Computed values

| Compound | Space group | Theory | Result |
|---|---|---|---|
| orthorhombic RuTi2Zr | Immm | r²SCAN | interband imaginary permittivity ε″ at 3 eV 17; interband imaginary permittivity ε″ at 5 eV 11 |
| cubic GaS8Zr4 | F-43m | r²SCAN | interband imaginary permittivity ε″ at 0.5 eV 25; interband imaginary permittivity ε″ at 0.75 eV 11; interband imaginary permittivity ε″ at 1 eV 7.0; interband imaginary permittivity ε″ at 1.25 eV 2.6; interband imaginary permittivity ε″ at 1.5 eV 1.2; interband imaginary permittivity ε″ at 2 eV 0.72 |
| monoclinic C12H10Cl2N2 | P2_1/c | r²SCAN+rVV10 | splitting of the top two valence bands 0.00 eV |
| orthorhombic BiGeLaO5 | Pbca | HSE | calculated smallest direct gap 4.91 eV; calculated band gap with SOC 4.49 eV; calculated direct gap Eg,dir with spin-orbit coupling included 4.55 eV |